At the HSE06+SOC level, holes in orthorhombic Al1 Cu1 S4 Zr1 in Imma shows a Seebeck coefficient (1e+18 cm⁻³ doping, 900 K) of 493 uV/K, a Seebeck coefficient (1e+19 cm⁻³ doping, 900 K) of 503 uV/K, a Seebeck coefficient (1e+20 cm⁻³ doping, 900 K) of 310 uV/K and a Seebeck coefficient (1e+21 cm⁻³ doping, 900 K) of 131 uV/K.
According to HSE06+SOC, holes in monoclinic F4 Ga1 H7 N2 in C2/m has a Seebeck coefficient (1e+18 cm⁻³ doping, 900 K) of 801 uV/K, a Seebeck coefficient (1e+19 cm⁻³ doping, 900 K) of 603 uV/K, a Seebeck coefficient (1e+20 cm⁻³ doping, 900 K) of 404 uV/K and a Seebeck coefficient (1e+21 cm⁻³ doping, 900 K) of 200 uV/K.
At the HSE06+SOC level, electron transport in monoclinic Bi5 Cu1 S8 in C2 shows a Seebeck coefficient (1e+18 cm⁻³ doping, 900 K) of -110 uV/K, a Seebeck coefficient (1e+19 cm⁻³ doping, 900 K) of -172 uV/K and a Seebeck coefficient (1e+20 cm⁻³ doping, 900 K) of -117 uV/K.
At the r2SCAN+SOC level, electron transport in hexagonal Te1 Zn1 in P6₃mc shows a Seebeck coefficient (1e+18 cm⁻³ doping, 900 K) of -433 uV/K, a Seebeck coefficient (1e+19 cm⁻³ doping, 900 K) of -261 uV/K and a Seebeck coefficient (1e+20 cm⁻³ doping, 900 K) of -182 uV/K.
At the HSE06+SOC level, holes in orthorhombic As1 O7 Y3 in Cmcm shows a Seebeck coefficient (1e+18 cm⁻³ doping, 900 K) of 720 uV/K, a Seebeck coefficient (1e+19 cm⁻³ doping, 900 K) of 522 uV/K, a Seebeck coefficient (1e+20 cm⁻³ doping, 900 K) of 326 uV/K and a Seebeck coefficient (1e+21 cm⁻³ doping, 900 K) of 149 uV/K.
According to r2SCAN+SOC, holes in tetragonal Hf1 O4 Zr1 in I4₁md has a Seebeck coefficient (1e+18 cm⁻³ doping, 900 K) of 730 uV/K, a Seebeck coefficient (1e+19 cm⁻³ doping, 900 K) of 532 uV/K, a Seebeck coefficient (1e+20 cm⁻³ doping, 900 K) of 336 uV/K and a Seebeck coefficient (1e+21 cm⁻³ doping, 900 K) of 160 uV/K.
At the HSE06+SOC level, holes in tetragonal Bi2 Ca4 Te1 in I4̄2d shows a Seebeck coefficient (1e+18 cm⁻³ doping, 900 K) of 521 uV/K, a Seebeck coefficient (1e+19 cm⁻³ doping, 900 K) of 331 uV/K and a Seebeck coefficient (1e+20 cm⁻³ doping, 900 K) of 163 uV/K.
According to r2SCAN+SOC, holes in monoclinic Al4 O11 Y4 in Pm has a Seebeck coefficient (1e+18 cm⁻³ doping, 900 K) of 669 uV/K, a Seebeck coefficient (1e+19 cm⁻³ doping, 900 K) of 471 uV/K, a Seebeck coefficient (1e+20 cm⁻³ doping, 900 K) of 275 uV/K and a Seebeck coefficient (1e+21 cm⁻³ doping, 900 K) of 97 uV/K.